DFT results

compound; symmetry; case; method; remark; result; experimental value
Ca2PdCuP2; P-6m2; Pt substituting for Pd (Pt_Pd), substitution level 1/4; MS-PBEl; doubtful; density of electronic states g(E) within roughly 0.4 eV on either side of the Fermi level 0.246 states/eV per atom; -
Ti2Ni; I4/mcm; (100)-oriented surface, 11.9 Å thick film; HSEsol; doubtful: it includes the strain energy of another functional's geometry; specific surface energy 2.35 J m-2; -
SrRhO6I; P312; -; DFT-r2SCAN; -; "computed widest DOS gap near the Fermi level EF 2.058 eV; computed energy gap between occupied and unoccupied states 2.058 eV"; -
MgCu2O3; Pmmn; F substituting for O (4-fold site), 1 in 24; r2SCAN-L; doubtful: it includes the strain energy of another functional's geometry; substitution energy -0.66 eV; -
Ba2Pd4As3Bi; C222; Ag substituting for Pd (Ag_Pd) (site 2 of 3), substitution level 1/12; DFT-r2SCAN; -; density of electronic states g(E) within roughly 0.4 eV on either side of the Fermi level 0.493 states/eV per atom; -
Ag2Te2S; C2/m; -; DFT-PBEsol; -; "a-axis lattice constant 17.31 angstrom; cell length b 4.237 angstrom; cell length c 7.110 angstrom; calculated density 6.405 g/cc; mean nearest-neighbor separation 2.539 angstrom; ∠(a, c) of the conventional cell 90.31 deg"; -
CdSiPAs; Cc; (010) surface, 12.2 Å film; HISS; -; computed band-gap energy 1.83 eV; -
MgVO3; Cmcm; Ru substituting for vanadium (Ru_V), substitution level 1/6; AK13; -; "total spin magnetic moment of the cell 7 Bohr magnetons; largest on-site spin moment 1.394 Bohr magnetons"; -
In6Sn7; R-3m; (0001)-oriented surface, 10.1 Å thick film; DFT-PBEsol; -; work function φ 4.02 eV; -
V2Ti2O7; P-1; (010)-oriented surface, 5.0 Å thick film; DFT-r2SCAN; -; magnetic moment per atom 0.36 μB/atom; -
Mg3S2Se; Immm; -; r2SCAN+D3(BJ)-ATM; -; "computed widest DOS gap near the Fermi level EF 2.969 eV; computed energy gap between occupied and unoccupied states 2.969 eV"; -
GdTaO4; P2/c; -; HSE03; -; "computed widest DOS gap near the Fermi level EF 5.374 eV; computed energy gap between occupied and unoccupied states 5.374 eV; largest on-site spin moment 6.936 Bohr magnetons"; -
Zn2OSe; I-42d; (110)-oriented surface, 3.6 Å thick film; DFT-HSE06; -; specific surface energy 0.26 J m-2; -
PdNiZnIn; F-43m; (110)-oriented surface, 4.3 Å thick film; GAM; -; density of electronic states g(E) within roughly 0.2 eV on either side of the Fermi level 0.535 states/eV per atom; -
HfTaSSe3; P3m1; -; DFT (LDA); -; density of electronic states g(E) within roughly 0.4 eV on either side of the Fermi level 0.385 states/eV per atom; -
SrAg2GaSi; I4mm; (100) surface, 6.7 Å film; SOGGA; -; specific surface energy 1.10 J m-2; -
rocksalt magnesium selenide; Fm-3m; P substituting for Mg (P_Mg), substitution level 1/16; DFT-PBEsol; -; "computed widest DOS gap near the Fermi level EF 1.275 eV; computed energy gap between occupied and unoccupied states 0.176 eV"; undoped MgSe (zinc blende, F-43m): band gap 4.05 eV (300 K)
Ti2NbCN2; I4/mmm; -; PET-MAD-S 1.6 (machine-learned potential); -; mean atomic volume 10.2 Å^3/atom; -
Cs2CaClI3; Immm; (010) surface, 12.1 Å film; DFT-PBEsol; -; ionization potential 5.62 eV; -
L12 titanium trialuminide; -; Zn substituting for Al (Zn_Al), substitution level 1/24; MS-PBEl; doubtful: it includes the strain energy of another functional's geometry; substitution energy -0.18 eV; -
V3W2Mo3; Immm; (010)-oriented surface, 10.9 Å thick film; DFT-HSE06; doubtful: it includes the strain energy of another functional's geometry; specific surface energy 3.27 J m-2; -
Ca5MnSe6; C2/m; neutral Mn self-interstitial (Mn_i), supercell size: 36 atoms, reference: pure elements; r2SCAN+rVV10; doubtful: it includes the strain energy of another functional's geometry; E_form 2.27 eV; -
L12 Pt3Ag; Pm-3m; Pb substituting for Ag (Pb_Ag), substitution level 1/8; PET-OMat-S (machine-learned potential); -; substitution energy -0.15 eV; -
TaWMo; I4mm; (110)-oriented surface, 13.5 Å thick film; EAM (force field); -; specific surface energy 2.23 J m-2; -
CuPSe; Pnma; Ni substituting for Cu (Ni_Cu), substitution level 1/8; DFT-r2SCAN; -; substitution energy 0.19 eV; -
Ba3As; R-3m; (11-20)-oriented surface, 9.2 Å thick film; DFT-HSE06; doubtful: it includes the strain energy of another functional's geometry; specific surface energy 0.40 J m-2; -
MgZn3Si2O8; Imm2; neutral O monovacancy (V_O) (next to 1 Si and 3 Zn), supercell size: 28 atoms, reference: pure elements; DFT-HSE06; doubtful: it includes the strain energy of another functional's geometry; E_form 4.69 eV; -
Cd2Zn3Se5; I-4m2; (100)-oriented surface, 8.2 Å thick film; DFT (LDA); doubtful: it includes the strain energy of another functional's geometry; specific surface energy 0.46 J m-2; -
MgY2ScC; P4/mmm; neutral Mg-on-Y antisite, 40-atom cell; DFT-HSE06; -; density of electronic states g(E) within roughly 0.4 eV on either side of the Fermi level 0.639 states/eV per atom; -
Li2MgI4; Cmmm; neutral Li monovacancy (V_Li), cell size N_atoms = 42; HSE06+SOC; -; computed widest DOS gap near the Fermi level EF 3.674 eV; -
Sr2Pd4Ga3Al; P-4m2; neutral Sr vacancy, 40-atom cell; MS-B86bl; -; density of electronic states g(E) within roughly 0.4 eV on either side of the Fermi level 0.492 states/eV per atom; -
Hf4SSe6Te; Cm; -; rVV10; -; mean atomic volume 26.3 Å^3/atom; -